With r2SCAN, we obtain for ScSi (Cmcm) a Re ε$_r$ at 633 nm wavelength of 6.0 and an imaginary part of the dielectric function at 633 nm of 13.
With r2SCAN, we obtain for Li$_2$NiP$_2$ (P4/mbm, #127) a Re ε$_r$ at 633 nm wavelength of 8.5 and an imaginary part of the dielectric function at 633 nm of 4.0.
With r2SCAN, we obtain for RhPt$_6$Cu$_5$ (Immm, #71) a Re ε$_r$ at 633 nm wavelength of -17 and an imaginary part of the dielectric function at 633 nm of 21.
Calculations on Nb2VRh9 (P4/mmm) with r2SCAN yield a Re ε$_r$ at 633 nm wavelength of 1.3 and an imaginary part of the dielectric function at 633 nm of 49.
With r2SCAN, we obtain for Mg$_5$Pd$_6$Au (Immm, #71) a Re ε$_r$ at 633 nm wavelength of -8.2 and an imaginary part of the dielectric function at 633 nm of 12.
With r2SCAN, we obtain for Sc$_6$Ga$_2$ON (Fm$\bar{3}$m, #225) a Re ε$_r$ at 633 nm wavelength of -2.2 and an imaginary part of the dielectric function at 633 nm of 23.
Calculations on Sc$_2$PtGa$_8$ (P4/mmm, #123) with r2SCAN yield a Re ε$_r$ at 633 nm wavelength of -4.5 and an imaginary part of the dielectric function at 633 nm of 28.
Calculations on Ni5Zn2GeB2 (P4/mbm) with r2SCAN yield a Re ε$_r$ at 633 nm wavelength of -4.2 and an imaginary part of the dielectric function at 633 nm of 15.
Calculations on AgZn$_5$Al$_6$ (Cmmm, #65) with r2SCAN yield a Re ε$_r$ at 633 nm wavelength of -21 and an imaginary part of the dielectric function at 633 nm of 20.
Calculations on TmNiSn (Pnma) with r2SCAN yield a Re ε$_r$ at 633 nm wavelength of 1.8 and an imaginary part of the dielectric function at 633 nm of 16.
With r2SCAN, we obtain for MnB (I41/amd) a Re ε$_r$ at 633 nm wavelength of 2.5 and an imaginary part of the dielectric function at 633 nm of 24.
With r2SCAN, we obtain for Mg$_5$Rh$_4$Ir (P4/mmm, #123) a Re ε$_r$ at 633 nm wavelength of -5.6 and an imaginary part of the dielectric function at 633 nm of 8.8.
With r2SCAN, we obtain for Nb$_3$CoAl$_3$Ge$_2$ (P$\bar{6}$2m, #189) a Re ε$_r$ at 633 nm wavelength of 4.4 and an imaginary part of the dielectric function at 633 nm of 24.
With r2SCAN, we obtain for Sc$_4$IrZn$_3$ (P4/mmm, #123) a Re ε$_r$ at 633 nm wavelength of -1.7 and an imaginary part of the dielectric function at 633 nm of 16.
Calculations on Ca2Pt6As (C2/m) with r2SCAN yield a Re ε$_r$ at 633 nm wavelength of -6.7 and an imaginary part of the dielectric function at 633 nm of 18.
Calculations on Hf$_2$Rh$_3$Ir$_3$ (Pmmm, #47) with r2SCAN yield a Re ε$_r$ at 633 nm wavelength of -3.5 and an imaginary part of the dielectric function at 633 nm of 22.